Computed values

## Ni₄Cr (No. 87)
r2SCAN meta-GGA results
net magnetization: 0.0 Bohr magnetons per atom

## BaGaN (Pmma)
r2SCAN+rVV10 results
interband imaginary permittivity ε″ at 3 eV: 4.6
interband imaginary permittivity ε″ at 5 eV: 5.7

## Au₂PdFe (No. 123)
r2SCAN meta-GGA results
real permittivity ε′ at 633 nm: -6.4
Im(ε) at 633 nm: 19

## AlAu₂CaSi (No. 119)
r2SCAN meta-GGA results
Fermi-level density of states: 0.36 per eV per atom

## AuGeS (No. 31)
r2SCAN meta-GGA results
unscreened free-electron (Drude) plasma energy: 4.02 eV
minimum principal-axis bare plasma energy ħω_p,min: 3.44 eV
position of the lowest plasmon resonance: 18.03 eV
solar energy absorption of an opaque layer: 53 %
daylight transmittance of a 10 nm film: 30 %
spectral width of the hyperbolic regime: 0.00 eV

## Y₄CTe₂ (No. 12)
r2SCAN+rVV10 results
principal EFG component V_zz at the C site: 0.46 ×10²¹ V/m²
asymmetry parameter of the electric field gradient at C: 0.69
principal EFG component V_zz at the Te site: 13.5 ×10²¹ V/m²
asymmetry parameter of the electric field gradient at Te: 0.27

## Pd₄CoFe (No. 12)
r2SCAN meta-GGA results
ρλ along the worst axis: 11.9 ×10⁻¹⁶ Ω m²
spin polarization P of the electric current: 47 %

## LuNaS₂ (No. 166)
r2SCAN+SOC results
r²SCAN energy gap with spin-orbit interaction: 2.63 eV